Calculated properties

Crystal, Symmetry, System, Theory, Remark, Result
cubic Cu4 Hf1 Ir1, F-43m, "Au dopant on an Ir site, 1 in 4", r2SCAN meta-GGA, -, density of states N(E) averaged over approximately E_F ± 0.4 eV 0.518 states/eV per atom
Sn3Si5, P3m1, "neutral Sn vacancy (next to 4 Sn), 32-atom cell", DFT-LDA, doubtful, density of states N(E) averaged over approximately E_F ± 0.4 eV 0.229 states/eV per atom
TaPt2SSe5, Cm, "neutral Pt vacancy (next to 1 S and 5 Se), 36-atom cell", HSE06+D3(BJ), -, density of states N(E) averaged over approximately E_F ± 0.4 eV 0.165 states/eV per atom
MoPdSe4, P21/c, -, r2SCAN meta-GGA, "doubtful: a missing or small moment may come from starting with too little spin, or none", density of states N(E) averaged over approximately E_F ± 0.4 eV 0.569 states/eV per atom
orthorhombic Al1 Ge4 La2 Ni3, C222, "In dopant on a Ge site (site 1 of 3), 1 in 12", DFT-LDA, -, density of states N(E) averaged over approximately E_F ± 0.4 eV 0.440 states/eV per atom
monoclinic C6 Nb2 Ta3 V1, C2/m, -, r²SCAN+SOC, -, density of states N(E) averaged over approximately E_F ± 0.4 eV 0.388 states/eV per atom
La2YRh4Sb3, P-4m2, "neutral Rh vacancy (site 2 of 3), 30-atom cell", r2SCAN meta-GGA, -, density of states N(E) averaged over approximately E_F ± 0.4 eV 0.654 states/eV per atom
triclinic As2 La6 P3 Se1, P-1, "Sn dopant on an As site, 1 in 6", GGA-PBEsol, "doubtful: the average over energy may be far from the value at the Fermi level itself, and can even change the other way", density of states N(E) averaged over approximately E_F ± 0.4 eV 0.257 states/eV per atom
orthorhombic Ag1 Al1, Fmm2, "Au dopant on an Ag site (site 2 of 4), 1 in 12", HSE06 hybrid DFT, -, density of states N(E) averaged over approximately E_F ± 0.4 eV 0.299 states/eV per atom
orthorhombic Ca1 La3 Se4, Cmmm, "neutral La vacancy defect (site 2 of 2), 32-atom cell", r2SCAN meta-GGA, -, density of states N(E) averaged over approximately E_F ± 0.4 eV 0.468 states/eV per atom
AuAg2SiSe4, I-42m, "Al substituting for Si, 1 in 4", SG4, -, density of states N(E) averaged over approximately E_F ± 0.4 eV 0.498 states/eV per atom
tetragonal Ni1 Pd2 Sc1, P4/mmm, "Cu dopant on a Ni site, 25% Cu", r2SCAN meta-GGA, -, density of states N(E) averaged over approximately E_F ± 0.4 eV 0.586 states/eV per atom; spin polarization P close to the Fermi level -33.84 %; cell spin magnetic moment 0.783 μ_B; largest atomic spin magnetic moment 0.340 μ_B
rhombohedral Mg3 Ni8 Y1, R3m, "Ca dopant on a Mg site (next to 4 Mg and 12 Ni), 1 in 12", GGA-PBEsol, -, density of states N(E) averaged over approximately E_F ± 0.4 eV 0.917 states/eV per atom
tetragonal B1 Ni2, I4/mcm, "Ga dopant on a B site, 1 in 8", r²SCAN+SOC, -, density of states N(E) averaged over approximately E_F ± 0.4 eV 0.657 states/eV per atom
Mg5Zn, R32, "Ga substituting for Zn, 1 in 8", HISS, -, density of states N(E) averaged over approximately E_F ± 0.4 eV 0.283 states/eV per atom
orthorhombic Ge1 Mo1 Si1 Ti1, Pmm2, "Al dopant on a Ge site, 1 in 8", r2SCAN meta-GGA, -, density of states N(E) averaged over approximately E_F ± 0.4 eV 0.578 states/eV per atom